DFT results

compound  space group  functional  remark  result
Al$_3$As$_2$In$_2$P$_3$  Cm  SevenNet-l3i5 (machine-learned potential)  -  bulk modulus B 64 GPa
Ba2FeNbO6  Fm-3m  DFT-PBEsol  not the ground state  maximum site-projected spin moment 3.908 Bohr magnetons